Computed values

polar orthorhombic (Pca21) HfO2 with Al on 3.12% of the cation sites and H on 1.56% of the anion sites, stress-free, one quasi-random Hf31AlO63H cell by r²SCAN+rVV10 => Born effective charge Z* of Al (average) 3.41 e, Born effective charge Z* of Hf (average) 5.18 e, Born effective charge Z* of O (average) -2.59 e, Born effective charge Z* of H (average) -0.88 e
aluminum and hydrogen co-doped monoclinic Hf0.5Zr0.5O2 (P21/c) with cation-site and anion-site dopant fractions of 6.25% and 3.12% respectively, fully relaxed Hf15Zr15Al2O62H2 supercell, one special quasi-random structure by r²SCAN+rVV10 => Born effective charge Z* of Al (average) 3.38 e, Born effective charge Z* of Hf (average) 5.12 e, Born effective charge Z* of Zr (average) 5.20 e, Born effective charge Z* of O (average) -2.58 e, Born effective charge Z* of H (average) -0.87 e